First-principles data

## RhAl (Pm-3m, #221), vacancy-mediated palladium diffusion, Al-site substitutional–vacancy pair, vacancy also on the Al site
PBEsol on r²SCAN geometries results
remark: not checked against measurements; may not be converged with the cell's size
solute-vacancy binding energy (positive if they attract): -0.17 eV

## amorphous gallium-zinc oxide (1:1 Ga:Zn), Ga atom (bonded to 4 O at 1.81 to 1.93 Å), pristine structure from quench run 8
HSE06 on r²SCAN geometries results
remark: such values missed their lab check; a learned potential made the glass; the sign means little, as η is near 1
quadrupole coupling C_Q of ⁷¹Ga: 13.3 MHz

## decomposition of SiH2Cl2* to SiHCl2* + H* over silicon-terminated TaSi2(10-12) with preadsorbed iodine (6.5 atoms/nm²), in-plane cell area 1.53 nm²
r²SCAN+rVV10//rev-vdW-DF2 results
remark: the same calculation in rev-vdW-DF2 missed its lab check on clean surfaces' barriers; the surface itself rearranges; the layer rearranges into a higher form than its reference, and a lower one may exist; an adsorbed state may be short-lived; the barrier may be too high, as the path starts above the reactants' lowest state; the search may have missed a lower arrangement of the layer
reverse activation barrier from the separately adsorbed products: 2.23 eV

## ferroelectric LiTaO3, Pt_i center
r²SCAN with HSE06 band edges results
remark: a lower state may be missing; spin-orbit coupling matters here, and is left out; less sure for a partly filled d or f shell; an unsure finite-size correction; the host's gap is unsure; the guest may have taken a host atom's site
transition level above valence band (+4/+2): 3.17 eV
transition level below conduction band (+4/+2): 2.27 eV

## H-terminated 4H-SiC(000-1) (one H per top C atom) after adsorption of 3.1 HCl per nm², removal of one surface atom as SiCl3(g), surface area of 0.98 nm² per cell
RPBE//r²SCAN+rVV10 results
remark: not checked against measurements; a rebuilt layer, which a real surface needn't reach; an upper bound; on the hexagonally stacked one of this polytype's two terraces
removal energy (at the easiest site found, with any ligands taken from the surface): 2.41 eV

## α-quartz SiO2 (P3221, #154), Zr_Si-O_i pair, spin magnetic moments of 1 and 0 μB in charge states -1 and -2, respectively, metastable in charge state -1
DD-r²SCAN results
remark: such values missed their lab check
vertical emission energy if radiative (electron capture at charge -1): 2.38 eV
vertical photoionization energy (electron release from charge -2): 6.63 eV
vertical emission energy if radiative (hole capture at charge -2): 3.95 eV
vertical photoionization energy (hole release from charge -1): 8.20 eV

## zinc-blende GaAs (F-43m), As on Ga's site next to Te on As's site, charge 0, spin 1/2, about C3v symmetry, nucleus: As with 3 As at 2.51 Å, part of the defect and with the most spin
HSE results
quadrupole coupling eQVzz/h of ⁷⁵As: -225 MHz
field-gradient asymmetry η: 0.00
net spin on the atom (in its Voronoi cell): 0.334 electrons
net s spin on the atom (in its PAW sphere): 0.050 electrons
net p spin on the atom (in its PAW sphere): 0.156 electrons
net d spin on the atom (in its PAW sphere): 0.002 electrons

## fluorine-modified In2O3(111) (bixbyite, bare starting surface, 5.1 substitutions/nm², each replacing one O with 2 F), removal of one surface atom as InF3(g), surface area of 1.78 nm² per cell
rev-vdW-DF2//r²SCAN+rVV10 results
remark: not checked against measurements; a rebuilt layer, which a real surface needn't reach; an upper bound
removal energy (at the easiest site found, with any ligands taken from the surface): 4.08 eV

## Al3Sc (Pm-3m), Br migration by the interstitial mechanism, at rest Br takes a site of Al and pushes that atom out, at the highest saddle for diffusion in three dimensions, Br next to 3 Al and 2 Sc, host Al displaced off the lattice sites
r²SCAN results
vibrational energy ħω of Br in the fixed host (lower of two modes across the path): 27 meV
vibrational energy ħω of Br in the fixed host (higher of two modes across the path): 31 meV

## aminated (001)-oriented monoclinic HfO2 with surface densities of 3.8 nm⁻² for bridging NH2 and 3.8 nm⁻² for bridging OH, surface Hf atom (bonded to 5 O and N, and to F of the adsorbate; 1.3 Å below the adsorbate-free surface's top heavy atom) beside intact adsorbed SiF4, θ = 0.95 nm⁻²
r²SCAN on r²SCAN+rVV10 geometries results
remark: the surface is metastable, as it has a lower form
Bader charge of Hf (ground state): 2.64 e
Bader charge of Hf (with the core hole, counting its charge): 2.78 e

## reaction of GeH2(OH)–SiH3 (model compound for SiGe) with HF and the H3O⁺ ion that cleaves the Ge–Si linkage in water, reactants plus 3 explicit H2O, preformed etchant complex conc. 1 M, direct non-adduct route
ωB97M-V/SMD//B3LYP-D4 results
remark: this method missed its lab check; the change with temperature is unreliable; ωB97M-V's barriers for Ge and SiGe are far above those from measured etch rates
Gibbs energy barrier at 80 °C (largest rise from the reactants or any minimum reached first): 180.2 kJ/mol
log10 of the Eyring rate per bond in s⁻¹ (80 °C, 1 mol/L of preassociated etchant): -13.8

## wurtzite GaN (P63mc), In on Ga's site next to a vacancy of N, charge +2, spin 1/2, about Cs symmetry, nucleus: N with 3 Ga at 1.92 to 1.95 Å and 1 In at 2.11 Å, 2.11 Å from the atom with the most spin
PBEsol on HSE06 geometries results
isotropic ¹⁴N hyperfine coupling a: 4.13 MHz
axial ¹⁴N hyperfine coupling b (A∥ = a + 2b): 2.48 MHz
quadrupole coupling eQVzz/h of ¹⁴N: 0.71 MHz
net spin on the atom (in its Voronoi cell): 0.049 electrons

## Ru(0001) with no preadsorbed species, band of the bend of CH bonded to two C and N (mixed with the rock of CH3 bonded to C; the lower in wavenumber of 2 such; 2 modes per cell) at the reacting site after the step SiH3(NiPr2) → SiH3* + NiPr2*, in-plane cell area of 1.0 nm²
r²SCAN+rVV10 results
remark: such values missed their lab check in r2SCAN+rVV10; the product may have lower forms
harmonic wavenumber (intensity-weighted mean): 1251 cm-1

## bilayer of a-Al2O3 on top of a-SiO2, O vacancy (charge 0; 3.1 Å into the amorphous SiO2 from the interface; nearest its centre are Si at 1.3 Å, Si at 1.4 Å and O at 2.3 Å) in a stack
PBEsol on HSE06 geometries results
remark: atoms' shifts narrowly missed their lab check; one small model of the interface
initial-state Si 2p binding-energy shift caused by the defect (mean over 2 atoms 3.9 Å from the defect's centre): 0.08 eV
initial-state Si 2p binding-energy shift caused by the defect (one atom 4.2 Å from the defect's centre): 0.01 eV

## clean ZrN(100) surface after uptake of 1.2 F atoms/nm², reaction F(g) → F(surface), surface area of 0.84 nm² per cell
RPBE//r²SCAN+rVV10 results
remark: not checked against measurements
mean reaction energy (from zero up to this coverage): -5.72 eV

## Mo(110) with no preadsorbed species, band of the symmetric C-H stretch of CH3 bonded to N (one mode per cell) at the reacting site after the step NMe2* → NMe* + CH3* (earlier: NMe2 is adsorbed alone), in-plane cell area of 1.1 nm²
r²SCAN+rVV10 results
remark: not checked against measurements; the product may have lower forms
infrared intensity (per cell, field normal to the surface): 22 km/mol

## surface obtained by adsorbing 3.1 HBr per nm² on the bare (001) face of anatase TiO2, surface area of 1.28 nm² per cell
r²SCAN+rVV10 results
remark: a rebuilt layer, which a real surface needn't reach; from a provisional projection; the starting surface has a lower form
mean ICOHP of the intact back bonds to O before the modification (surface Ti bonded to 1 Br of the added atoms): -4.66 eV
mean ICOHP of the intact back bonds to O after the modification (surface Ti bonded to 1 Br of the added atoms): -4.65 eV

## dimerized Ge(100)-(2×1), θ(H) = 1 ML, one H on every dimer atom, reaction Ge-H* + Si2Cl6 → Ge-Cl* + SiH(SiCl3)Cl2 (ligand's swap with surface hydrogen; SiCl3 = trichlorosilyl), A = 1.28 nm² per surface cell
r²SCAN+rVV10 results
remark: not checked against measurements
adsorption energy before reaction (negative if bound): -0.50 eV
reaction energy (from the separated reactants to the separated products): 0.17 eV
reaction energy (from the separated reactants to the adsorbed products, before desorption): -0.32 eV
desorption energy of the gaseous product: 0.49 eV

## polar Pca2₁ phase of ZrO2 with 6.25 cat.% Ce, (001) layer biaxially strained by +2%, one Zr30Ce2O64 quasirandom cell, no configurational averaging
r²SCAN+rVV10 results
mean polar displacement of the anions from their fluorite sites: 0.253 Å

## amorphous In-Zn oxide (In:Zn = 1:2), O atom (neighbours Zn at 1.90 Å (which has 4 O), Zn at 2.01 Å (5 O), In at 2.10 Å (5 O)), defect-free, quenched sample 1, 1 eV broadening, energy scale calibrated to ZnO's measured peak
r²SCAN with a full core hole results
remark: such values missed their lab check; a learned potential made the glass
onset of the O K-edge absorption (where the cross-section reaches 0.25 Mb): 531.37 eV
centroid of the O K-edge absorption (over 528 to 548 eV): 538.78 eV
peak energy of the O K-edge absorption (1st of 4 peaks): 533.3 eV
peak energy of the O K-edge absorption (2nd of 4 peaks): 537.7 eV
peak energy of the O K-edge absorption (3rd of 4 peaks): 540.1 eV
peak energy of the O K-edge absorption (4th of 4 peaks): 544.2 eV

## short-circuited Mo(110)/Pca2_1-HfO2(001)/Mo(110) heterostructure, 8 cation planes thick, bcc Mo strained to fit the film, abrupt single-domain model, polarization counted from cubic fluorite, with 1 O removed for each outermost cation at its top interface, polarized toward the top interface
LDA on r²SCAN+rVV10 geometries results
remark: not checked against measurements
shift of the top interface's electron barrier from the stoichiometric interface's: -1.51 eV

## amorphous In-Ga-Zn oxide (In:Ga:Zn = 3:1:1), O atom (bonded to 2 In and 2 Zn; 3.79 Å from the defect) at an O vacancy holding one H (charge -1; as H on metal; the missing O was bonded to 2 In, 1 Ga and 1 Zn; nearest metals Zn at 2.0 Å, Ga at 2.1 Å, In at 2.3 Å, In at 2.5 Å and In at 3.2 Å)
r²SCAN results
remark: such values missed their lab check; a learned potential made the glass; it may ionize in a larger cell; metals trap two of the electrons, and in HSE06 such forms are almost never as stable as charge +1
quadrupole coupling C_Q of ¹⁷O: 3.66 MHz
field-gradient asymmetry η: 0.24

## reaction HfH(cyclo[CCHCHCHCH])Cp(NH)* → HfHCp(NH)* + cyclo[CCHCHCHCH]* on Hf/N-terminated HfN(100)
RPBE//rev-vdW-DF2 results
remark: only an estimate, as no saddle converged
activation barrier from the adsorbed reactant: 1.35 eV

## amorphous indium-gallium oxide (2:1 In:Ga), In atom (bonded to 7 O at 2.12 to 2.52 Å), pristine structure from quench run 4
HSE06 on r²SCAN geometries results
remark: such values missed their lab check, which had only other elements; a learned potential made the glass
quadrupole coupling C_Q of ¹¹⁵In: 297 MHz